Simulation summary

## Zn<sub>2</sub>SnSiP<sub>4</sub> (space group C2)
PET-OMAD-S (machine-learned potential) results
volume per atom: 20.4 Å^3/atom

## (11-20)-oriented YGaSe<sub>2</sub> surface (space group R-3m), 6.0 Å thick film
GGA-PBEsol results
E<sub>vac</sub> − E<sub>VBM</sub>: 3.86 eV

## Ag<sub>7</sub>Cu<sub>2</sub> (space group C2/m), neutral vacant silver site (Vac<sub>Ag</sub>) (site 3 of 4), 36-atom supercell
r2SCAN+SOC results
density of states within about 0.4 eV of the Fermi energy: 0.279 states/eV per atom

## (110)-oriented ZrRuNiIn surface (space group F-43m), 4.5 Å thick film
r²SCAN results
density of states within about 0.2 eV of the Fermi energy: 0.561 states/eV per atom